| Crystal | Space group | System | Functional | Remark | Work function φ [eV] |
|---|---|---|---|---|---|
| V2IrTe6(100) surface | C2/m | 9.6 Å slab | HSEsol | doubtful | 5.27 |
| BaRhZn2 | R3m | (11-20) surface, 8.7 Å film | HSE | - | 2.95 |
| TiBi2 | Fddd | (010) surface, 10.1 Å film | GGA-PBEsol | - | 4.14 |
| La4PdAg3 | P4/mmm | (110) surface, 10.6 Å film | r2SCAN+rVV10 | - | 2.89 |
| CrPd4 | - | thin (001)-oriented layer, film thickness ~8 Å | TM | not the ground state | 4.85 |
| La6RuSn2(10-10) surface | P-62m | 14.5 Å slab | r²SCAN | - | 2.39 |
| layered perovskite Sr2RuO4(100) surface | I4/mmm | 7.7 Å slab | GGA-PBEsol | - | 3.08 |
| CoCuSn4 | - | thin (11-20)-oriented layer, slab thickness ca. 9 Å, Miller indices {110} referred to the underlying cubic lattice | HSE | - | 4.32 |
| RbCuCl3(100) surface | I4/mcm | 14.1 Å slab | PBEsol+D3(BJ) | - | 6.35 |
| Mg3Zn2Sn(110) surface | P4/mmm | 11.7 Å slab | r²SCAN | - | 3.98 |
| ordered Hf0.6Ti0.4C(010) surface | Immm | 9.0 Å slab | GGA-PBEsol | - | 4.24 |
| La4RuIr(100) surface | Cmmm | 14.1 Å slab | WC | - | 2.69 |
| RhCoNiAl3(110) surface | P4mm | 4.1 Å slab | BEEF-vdW | - | 4.94 |
| YZr2N3(001) surface | I4/mmm | 13.9 Å slab | TM | doubtful | 2.33 |
| ordered Ta0.5Nb0.5Mo(010) surface | Cmm2 | 4.6 Å slab | GGA-PBEsol | - | 4.61 |
| CaPd2GeSi(100) surface | I4mm | 8.4 Å slab | r2SCAN+SOC | - | 4.09 |
| half-Heusler TaIrGe(110) surface | - | 6.3 Å slab | SG4 | - | 4.33 |
| NpOI | P4/nmm | 2D sheet, 1-layer | rVV10 | doubtful | 3.95 |
| LaNiBi(110) surface | F-43m | 7.0 Å slab | GGA-PBEsol | - | 3.45 |
| LaIrGe2Si | I4mm | (100) surface, 8.8 Å film | vdW-DF2 | - | 4.09 |
| Ba2RhPdGa(101) surface | P4/nmm | 8.5 Å slab | HSE12 | - | 2.73 |
| LaPdAuAg(11-20) surface | R3m | 6.9 Å slab | r2SCAN+SOC | - | 3.82 |
| As3Se4 | R-3m | sheet, 2 layers | rVV10 | - | 4.64 |
| Au3Cu(001) surface | Pmmn | 9.8 Å slab | r2SCAN+SOC | - | 5.08 |